{"compound": "cubic NaIn5S8", "space_group": "F-43m", "method": "PBE", "remark": "doubtful: it includes the strain energy of another functional's geometry", "energy of formation [eV per atom]": -0.63}
{"compound": "monoclinic ordered ZnSe0.25Te0.75", "space_group": "Pm", "method": "MACE-MPA-0+D3(BJ) (machine-learned potential)", "bulk modulus [GPa]": 53}
{"compound": "tetragonal PbGeO2", "space_group": "P4/nmm", "method": "HSE06@PBE", "calculated band gap [eV]": 1.96}
{"compound": "cubic MnFePt6", "space_group": "Fm-3m", "method": "PBE", "density of states within about 0.2 eV of the Fermi level [states/eV per atom]": 0.840, "spin polarisation near the Fermi level [%]": -1.03, "largest spin moment on one atom [μB]": 3.728}